Simulation summary

B$_{3}$Cl$_{3}$S$_{3}$ [P6$_{3}$/m] was studied in optB86b-vdW, where its net magnetization equals 0.00 μB per atom.
Within r²SCAN, HfZrWC3 [P63mc] is found to have a net magnetization of 0.00 μB per atom.